| compound | symmetry | case | theory | weakest principal component of the ¹H hyperfine interaction [MHz] | ¹H principal hyperfine coupling constant (intermediate in magnitude) [MHz] | largest-magnitude principal value of the ¹H hyperfine tensor [MHz] |
|---|---|---|---|---|---|---|
| tetragonal rutile SnO2 | - | indium-hydrogen pair (In_Sn–H_i), charge +1, spin 1/2, about C1 symmetry, nucleus: H with 1 O at 0.98 Å, part of the defect, 3.47 Å from the atom with the most spin | HSE06 | -1.53 | -1.70 | 3.32 |
| BN | F-43m | vacancy of B next to interstitial H, charge -1, spin 1/2, about Cs symmetry, nucleus: H with 1 N at 1.04 Å, part of the defect, 2.09 Å from the atom with the most spin | HSE06 | -4.49 | -5.33 | 14.7 |